First-principles data

We ran LDA on ordered Al0.5Ga0.5P0.75As0.25 in Cm, #8 and found that its energy relative to the composition-weighted average of Ga4P3As and Al4P3As in their Cm forms is 6.936 meV/atom.